First-principles data

FePt4PdSb in P4/mmm; SevenNet-0 (machine-learned potential); K0 165 GPa
SrScIr2Ga2 in P-3m1; HSE06; K0 85 GPa
SrPbHf2O6 in Imm2; MACE-MPA-0 (machine-learned potential); K0 161 GPa
Zr3PdNi3As4 in Pm; PET-OMat-S (machine-learned potential); K0 131 GPa
InCoSb in F-43m; PBEsol; K0 107 GPa
KNa4Cl5 in Immm; PET-OMAD-S+D3(BJ) (machine-learned potential); K0 27 GPa
InB2 in P6/mmm; PBEsol; K0 123 GPa
Ir2Pt in P-3m1; PBEsol; K0 351 GPa
Cd3ZnSe4 in R3m; PBEsol; K0 54 GPa
H2GaCl5 in P1; SevenNet-l3i5+D3(BJ) (machine-learned potential); K0 6 GPa
Mg2Zn5S7 in R3m; r2SCAN; K0 72 GPa
Hf2GaC in R3m; PET-OMAD-S (machine-learned potential); K0 130 GPa
Be4FeSi in F-43m; AM05; K0 183 GPa
La4AsS3 in R-3m; PET-OMat-S (machine-learned potential); K0 75 GPa
Y2As in P4/nmm; r2SCAN; K0 73 GPa
CaK2Se2 in P-3m1; PET-OMAD-S (machine-learned potential); K0 22 GPa